Simulation summary

1. Ge2NpRh2 [I4/mmm, no. 139]: optB86b-vdW (remark: doubtful: it includes the strain energy of another functional's geometry) formation energy -0.5 eV/atom